Computed values

With r2SCAN+rVV10, we obtain for Cs4Hg3Br10 in I4/mmm a mean atoms-in-molecules (AIM) charge on Cs of 0.86 e, a mean atoms-in-molecules (AIM) charge on Hg of 0.75 e and a mean atoms-in-molecules (AIM) charge on Br of -0.57 e.
Calculations on C$_{21}$H$_{12}$OS$_2$ in P2/c, monoclinic with r2SCAN+rVV10 yield a mean atoms-in-molecules (AIM) charge on C of -0.01 e, a mean atoms-in-molecules (AIM) charge on H of 0.06 e, a mean atoms-in-molecules (AIM) charge on O of -1.18 e and a mean atoms-in-molecules (AIM) charge on S of 0.39 e.
Calculations on Zn$_2$Au$_6$Ag in P$\bar{6}$2m, hexagonal with DFT-r2SCAN yield a mean atoms-in-molecules (AIM) charge on Ag of 0.22 e, a mean atoms-in-molecules (AIM) charge on Au of -0.24 e and a mean atoms-in-molecules (AIM) charge on Zn of 0.60 e.
With DFT-r2SCAN, we obtain for Pd$_3$MgLi$_2$O$_8$ in R$\bar{3}$m, rhombohedral a mean atoms-in-molecules (AIM) charge on Li of 0.91 e, a mean atoms-in-molecules (AIM) charge on Mg of 1.75 e, a mean atoms-in-molecules (AIM) charge on Pd of 1.48 e and a mean atoms-in-molecules (AIM) charge on O of -1.00 e.
With DFT-r2SCAN, we obtain for NbTiZrHf in P4mm, tetragonal a mean atoms-in-molecules (AIM) charge on Hf of -0.03 e, a mean atoms-in-molecules (AIM) charge on Zr of 0.61 e, a mean atoms-in-molecules (AIM) charge on Ti of 0.57 e and a mean atoms-in-molecules (AIM) charge on Nb of -1.14 e.
With r2SCAN+rVV10, we obtain for ordered Cs$_{0.25}$Li$_{0.75}$At in Pm, monoclinic a mean atoms-in-molecules (AIM) charge on Cs of 0.81 e, a mean atoms-in-molecules (AIM) charge on Li of 0.89 e and a mean atoms-in-molecules (AIM) charge on At of -0.87 e.
With DFT-r2SCAN, we obtain for Au$_5$Cu$_4$Pt$_4$ in I4/m, tetragonal a mean atoms-in-molecules (AIM) charge on Pt of -0.22 e, a mean atoms-in-molecules (AIM) charge on Cu of 0.42 e and a mean atoms-in-molecules (AIM) charge on Au of -0.16 e.
Calculations on CrB4 in Pnnm with DFT-r2SCAN yield a mean atoms-in-molecules (AIM) charge on Cr of 0.97 e and a mean atoms-in-molecules (AIM) charge on B of -0.24 e.
Calculations on Cd$_2$Ba$_5$Sb$_4$O$_2$ in C2/m, monoclinic with r2SCAN+rVV10 yield a mean atoms-in-molecules (AIM) charge on Ba of 1.36 e, a mean atoms-in-molecules (AIM) charge on Cd of 0.20 e, a mean atoms-in-molecules (AIM) charge on Sb of -1.07 e and a mean atoms-in-molecules (AIM) charge on O of -1.46 e.
With DFT-r2SCAN, we obtain for Zn$_2$Au$_2$Mg$_2$Y in R$\bar{3}$m, rhombohedral a mean atoms-in-molecules (AIM) charge on Y of 1.75 e, a mean atoms-in-molecules (AIM) charge on Mg of 1.51 e, a mean atoms-in-molecules (AIM) charge on Au of -2.22 e and a mean atoms-in-molecules (AIM) charge on Zn of -0.15 e.
Calculations on Ba$_3$RuC$_3$N$_3$ in P6$_3$/m, hexagonal with DFT-r2SCAN yield a mean atoms-in-molecules (AIM) charge on Ba of 1.45 e, a mean atoms-in-molecules (AIM) charge on Ru of -0.11 e, a mean atoms-in-molecules (AIM) charge on C of 0.24 e and a mean atoms-in-molecules (AIM) charge on N of -1.65 e.
Calculations on Hf2Co5ZnB2 in P4/mbm with DFT-r2SCAN yield a mean atoms-in-molecules (AIM) charge on Hf of 1.66 e, a mean atoms-in-molecules (AIM) charge on Co of -0.42 e, a mean atoms-in-molecules (AIM) charge on Zn of 0.03 e and a mean atoms-in-molecules (AIM) charge on B of -0.63 e.
With DFT-r2SCAN, we obtain for Pd$_5$Ni in P$\bar{6}$2m, hexagonal a mean atoms-in-molecules (AIM) charge on Ni of 0.44 e and a mean atoms-in-molecules (AIM) charge on Pd of -0.09 e.
Calculations on Cr$_2$Ta$_4$Ge$_3$C$_3$ in C2/c, monoclinic with DFT-r2SCAN yield a mean atoms-in-molecules (AIM) charge on Ta of 1.55 e, a mean atoms-in-molecules (AIM) charge on Cr of 1.01 e, a mean atoms-in-molecules (AIM) charge on Ge of -0.85 e and a mean atoms-in-molecules (AIM) charge on C of -1.88 e.
With DFT-r2SCAN, we obtain for Pd$_8$Sb$_2$P in C2/m, monoclinic a mean atoms-in-molecules (AIM) charge on Pd of -0.15 e, a mean atoms-in-molecules (AIM) charge on Sb of 0.58 e and a mean atoms-in-molecules (AIM) charge on P of 0.08 e.
With DFT-r2SCAN, we obtain for Ga$_4$Cu$_5$Ba$_2$ in Fmmm, orthorhombic a mean atoms-in-molecules (AIM) charge on Ba of 1.22 e, a mean atoms-in-molecules (AIM) charge on Cu of -0.36 e and a mean atoms-in-molecules (AIM) charge on Ga of -0.17 e.